First-principles data

Pt2Cu (P3m1, No. 156), point defect Pd_Pt (site 1 of 4), 1 of 24 replaced by HSE → average DOS within approximately ±0.4 eV of the Fermi level 0.509 states/eV per atom
Ga3AlSb4 (Amm2), Pb substituting for Ga (site 2 of 2), 16.7% Pb by r²SCAN → lattice constant a 4.416 Å, length of lattice vector b 8.857 Å, lattice constant c 12.50 Å, ⟨dNN⟩ (dopant site, 4-fold coordination) 2.901 Å, relative change in volume per atom 5.259 %
MgPtPdAg (Pmmm, No. 47), point defect V_Mg^{×}, 32-atom supercell, referenced to the pure elements by DFT-LDA (remark: doubtful: it includes the strain energy of another functional's geometry) → formation energy E_f 4.00 eV
Ga8P3As3Sb2 (Amm2, No. 38), point defect Cd_Ga (next to 4 As), 1 of 16 replaced by r²SCAN → theoretical width of the largest electronic gap close to EF 0.607 eV, theoretical energy gap between occupied and unoccupied states 0.000 eV
Sn3GeO8(001) slab (Immm, No. 71), 10.0-Å-thick slab by rigid-ion Morse (force field) → surface formation energy 1.86 J m-2
Ti2Pt(100) slab (I4/mmm, No. 139), 6.3-Å-thick slab by r²SCAN → average nearest-neighbor distance 2.574 Å, slab thickness between the outermost nuclei 4.584 Å, minimum atomic pair distance r_min 2.557 Å
Pt2Pd3Cu(110) slab (P4/mmm, No. 123), 5.8-Å-thick slab by PET-MAD-S 1.6 (machine-learned potential) → surface formation energy 1.86 J m-2
Y3FeAg, (010) film, about 8 Å thick (on the ordered crystal's own axes), with Au for the outermost Ag by HSE → theoretical band-gap energy 0.00 eV
Cd5ZnS2Te4 (Pm, No. 6), point defect Zn_i^{×}, supercell of 24 atoms by r²SCAN → greatest distance moved by any host atom 0.329 Å
BiNbO4 (I41/a, No. 88), point defect Nb_Bi^{×}, supercell of 24 atoms by r²SCAN+D3(BJ) → net spin magnetic moment per cell 2 Bohr magnetons, max. atomic spin moment ms 1.211 Bohr magnetons
LiUN2(001) slab (I41/amd, No. 141), 8.3-Å-thick slab by r²SCAN → IP 2.26 eV
Ta2TiNi3Al18 (C2, No. 5) by TM → average DOS within approximately ±0.4 eV of the Fermi level 0.369 states/eV per atom
K2FeGeTe4 (I-42m), neutral Fe vacancy, 32-atom cell by r²SCAN → net spin magnetic moment per cell 14 Bohr magnetons, max. atomic spin moment ms 3.695 Bohr magnetons
Ag4Hg2SiGeS8 (Pm, No. 6) by HSE → median of the optical transition energies 6.631 eV, ΔH_mix relative to Ag2HgSiS4 (Pmn21) and Ag2HgGeS4 (Pmn21) 0.544 meV atom⁻¹
Pt3In4 (R-3m), Ga substituting for In (7-fold site), 1 in 16 by OFR2 → average DOS within approximately ±0.4 eV of the Fermi level 0.408 states/eV per atom
Pd3AuSb8 (R-3) by HSE → average DOS within approximately ±0.4 eV of the Fermi level 0.284 states/eV per atom
tetragonal KBH4(100) slab, 9.3-Å-thick slab by SG4 → surface formation energy 0.19 J m-2
HfGe3Si2N8 (R3m, No. 160), point defect V_Si^{×} (6-fold site), supercell of 28 atoms by DFT-LDA → net spin magnetic moment per cell 0.024 Bohr magnetons, max. atomic spin moment ms 0.030 Bohr magnetons
Zr5Ag (P4/mmm) by PET-OMat-S (machine-learned potential) → minimum optical phonon frequency ω_min at the Γ point (imaginary modes negative) 65.62 cm⁻¹
Lu2Si2O7(010) slab (P21/c, No. 14), 15.9-Å-thick slab by HSE → E_vac − E_CBM 2.05 eV
Mg2Ir5AlB2 (P4/mbm, No. 127), point defect Fe_Ir (4-fold site), 1 of 20 replaced by mBEEF → average DOS within approximately ±0.4 eV of the Fermi level 0.281 states/eV per atom, spin polarization P close to the Fermi level -2.43 %, net spin magnetic moment per cell 1.933 Bohr magnetons, max. atomic spin moment ms 2.111 Bohr magnetons
RbCdSbBr6 (P312, No. 149) by r²SCAN → G_Hill 4.77 GPa, VRH-averaged elastic modulus E 12.71 GPa, second-order elastic constant C11 26.87 GPa, second-order elastic constant C12 15.00 GPa, second-order elastic constant C13 9.82 GPa, second-order elastic constant C33 10.49 GPa
Zr2TiRuN4 (P21/m, No. 11) by HSEsol → theoretical band-gap energy 0.00 eV
CaY5Ag3 (Amm2) by r²SCAN → E_f -0.17 eV/atom
Ir5In3 (Cmmm) by PET-OMAD-S (machine-learned potential) → E_f 0.08 eV/atom
MgAg2GeTe4 (I-42m), (100) surface, 9.5 Å film by HSE → IP 5.66 eV
La2AgCu(110) slab (P4/mmm, No. 123), 5.2-Å-thick slab by r²SCAN → average nearest-neighbor distance 2.902 Å, slab thickness between the outermost nuclei 2.791 Å, minimum atomic pair distance r_min 2.853 Å
CrIr2Rh(100) slab (I-4m2, No. 119), 3.8-Å-thick slab by GGA-PBEsol → average DOS within approximately ±0.2 eV of the Fermi level 1.328 states/eV per atom, spin polarization P close to the Fermi level 27.17 %
Mg2La3Ag (P4/mmm, No. 123), point defect Cu_Ag, 1 of 4 replaced by r²SCAN → lattice constant a 3.918 Å, lattice constant c 11.67 Å, ⟨dNN⟩ (dopant site, 8-fold coordination) 3.233 Å, relative change in volume per atom -1.006 %
La2FeAlO6 (I4/m), neutral Fe vacancy, 40-atom cell by GGA-PBEsol (remark: not the ground state) → mean radial shift ⟨Δr⟩ of the defect's first neighbours (negative if inward) 0.115 Å, greatest distance moved by any host atom 0.173 Å
FrNaH2(100) slab (P4/nmm, No. 129), 4.5-Å-thick slab by MS-PBEl → E_vac − E_CBM 0.54 eV
In2SeS (P63mc, No. 186), two-dimensional (2D) nanosheet, 4L by r²SCAN+D3(BJ) → cleavage energy 0.27 J m-2